First-principles data

Q: What does r2SCAN+rVV10 give for Sr3Bi2O (Cmcm)?
A: The total magnetic moment per atom is 0.00 μ_B/atom.

Task: estimate the r²SCAN result for Sn23PtRh36 (No. 146).
Answer: total magnetic moment per atom 0.00 μ_B/atom

Q: What does r2SCAN+rVV10 give for stannite-type SnCdCu2Se4?
A: The total magnetic moment per atom is 0.00 μ_B/atom.

Q: What does PBEsol give for CoFeSi2 (No. 4)?
A: The total magnetic moment per atom is 0.25 μ_B/atom.

Q: What does r²SCAN give for Pt15NiSi8 (No. 119)?
A: The total magnetic moment per atom is 0.00 μ_B/atom.

Q: What does r²SCAN give for CdY2Ge2 (No. 65)?
A: The total magnetic moment per atom is 0.00 μ_B/atom.

Q: What does r²SCAN give for W2CuTmO8 (No. 13) (remark: 4f moments left out)?
A: The total magnetic moment per atom is 0.00 μ_B/atom.

Task: estimate the r²SCAN result for Mo5WLa36O72 (No. 2).
Answer: total magnetic moment per atom 0.00 μ_B/atom

Q: What does HSE06 give for WSc6O12 (No. 148)?
A: The total magnetic moment per atom is 0.00 μ_B/atom.

Q: What does r²SCAN give for DyNaO2 (No. 15) (remark: 4f moments left out)?
A: The total magnetic moment per atom is 0.00 μ_B/atom.

Task: estimate the HSEsol result for Al16BiPb7Te32 (No. 97) (remark: the magnetic order is undecided).
Answer: total magnetic moment per atom 0.02 μ_B/atom

Q: What does r2SCAN+rVV10 give for TaFeSr2O6 (No. 12)?
A: The total magnetic moment per atom is 0.00 μ_B/atom.